{"compound": "CsHgI3", "space_group": "P4332", "method": "DFT-PBE", "mass per unit volume [g/cm³]": 2.25, "decomposition energy (negative if stable) [meV per atom]": 35, "E_coh per atom [eV atom⁻¹]": 1.78}